First-principles data

BiSb$_{3}$Te$_{6}$ (Pm), nanosheet, layer count 2 by LDA -> cleaving energy 0.30 J/m2
Ti4NbC2N3 (R3m), O substituting for N (site 1 of 3), 8.33% O by r²SCAN -> a 3.054 Å, unit-cell parameter c 37.33 Å, ⟨d$_{NN}$⟩ (dopant site, 6-fold coordination) 2.227 Å, atomic volume change ΔΩ/Ω$_{0}$ 0.232 %
rhombohedral GeTe(11-20) surface, 10.4 Å thick layer by PBEsol -> CBM depth below vacuum 4.26 eV; vs observed: GeTe (R3m): electron affinity 4.2 eV (2e+20 carriers per cm³, from Al-Al2O3-GeTe junction, tunnelling)
In$_{2}$AlP$_{2}$As (I-4m2) by PBEsol -> mean atomic volume 24.4 Å^3/atom
TaW, (100) slab, around 8 Å in thickness by LDA -> density of electronic states g(E) within roughly 0.2 eV on either side of the Fermi level 1.005 states/eV per atom
In2AlP3 (Cc) by PBEsol -> calculated E$_{gap}$ 1.41 eV
MgCdZnO$_{3}$(100) surface (Imm2), 6.7 Å thick layer by MACE-MPA-0 (machine-learned potential) -> surface formation energy 0.96 J/m2
TiVSi4 (Amm2) by PET-OMat-S (machine-learned potential) -> compression modulus 142 GPa